compound & symmetry & case & functional & remark & result \\
\hline
La$_3$Ta$_2$N$_6$ (101) & I4/mmm, #139 & 11.9 Å film & HISS & - & density of electronic states g(E) within roughly 0.2 eV on either side of the Fermi level 0.104 states/eV per atom \\
CaPtAl & - & (100)-oriented film, about 7 Å thick, with Sn for the outermost Al & SOGGA & - & density of electronic states g(E) within roughly 0.2 eV on either side of the Fermi level 0.468 states/eV per atom \\
CoPt$_2$O$_6$ & - & (10$\bar{1}$0)-oriented film, about 13 Å thick (on the ordered crystal's own axes), with S for the outermost O & HSE06 & - & density of electronic states g(E) within roughly 0.2 eV on either side of the Fermi level 0.207 states/eV per atom; spin polarisation in the vicinity of the Fermi level -99.95 %; largest on-site spin moment 3.105 μB \\
Mg2PdBi & P4/mmm & - & r2SCAN-L & - & density of electronic states g(E) within roughly 0.2 eV on either side of the Fermi level 0.393 states/eV per atom \\
Pd$_4$AgO$_8$ (110) & C2/m, #12 & 15.6 Å film & PBEsol & - & density of electronic states g(E) within roughly 0.2 eV on either side of the Fermi level 0.466 states/eV per atom \\
Rh5AgIn4 & P4/mmm & - & r2SCAN+D3(BJ)-ATM & - & density of electronic states g(E) within roughly 0.2 eV on either side of the Fermi level 0.341 states/eV per atom \\
Ir$_2$RhAl$_8$ (001) & Immm, #71 & 11.4 Å film & LDA & - & density of electronic states g(E) within roughly 0.2 eV on either side of the Fermi level 0.323 states/eV per atom \\
TiVO$_4$ (110) & Pmma, #51 & 5.3 Å film & WC & - & density of electronic states g(E) within roughly 0.2 eV on either side of the Fermi level 0.304 states/eV per atom; spin polarisation in the vicinity of the Fermi level 60.75 %; largest on-site spin moment 1.273 μB \\
Mg$_2$Y$_3$Au$_3$Zn & Amm2, #38 & - & r2SCAN & - & density of electronic states g(E) within roughly 0.2 eV on either side of the Fermi level 0.677 states/eV per atom \\
SrRhCoSi$_2$ (100) & I$\bar{4}$m2, #119 & 8.0 Å film & HISS & - & density of electronic states g(E) within roughly 0.2 eV on either side of the Fermi level 0.282 states/eV per atom \\
Sc$_6$In$_2$O (111) & Fm$\bar{3}$m, #225 & 10.3 Å film & r2SCAN+D3(BJ) & - & density of electronic states g(E) within roughly 0.2 eV on either side of the Fermi level 1.273 states/eV per atom \\
Sr4RhAg2 & C2/m & - & PBEsol & - & density of electronic states g(E) within roughly 0.2 eV on either side of the Fermi level 0.614 states/eV per atom; Voigt–Reuss–Hill shear modulus 12.04 GPa; isotropic Young's modulus in the Voigt–Reuss–Hill (VRH) scheme 31.63 GPa; VRH Poisson's ratio 0.313; longitudinal sound velocity v$_l$ (polycrystalline) 2.989 km s⁻¹; transverse acoustic velocity v$_T$ in polycrystalline form 1.560 km s⁻¹ \\
Ta$_{10}$Nb (001) & C2/m, #12 & 14.2 Å film & PBEsol & - & density of electronic states g(E) within roughly 0.2 eV on either side of the Fermi level 1.161 states/eV per atom \\
Fe$_3$AlGe (10$\bar{1}$1) & R$\bar{3}$m, #166 & 16.8 Å film & HISS & - & density of electronic states g(E) within roughly 0.2 eV on either side of the Fermi level 0.260 states/eV per atom; spin polarisation in the vicinity of the Fermi level 14.15 %; largest on-site spin moment 2.913 μB \\
Fe3Ni4 & Immm & (010) surface, 8.8 Å film & LDA & - & density of electronic states g(E) within roughly 0.2 eV on either side of the Fermi level 1.111 states/eV per atom; spin polarisation in the vicinity of the Fermi level -66.15 %; largest on-site spin moment 2.896 μB \\
In$_2$PSb (10$\bar{1}$0) & P$\bar{3}$m1, #164 & 3.4 Å film & HSE06 & doubtful & density of electronic states g(E) within roughly 0.2 eV on either side of the Fermi level 0.249 states/eV per atom \\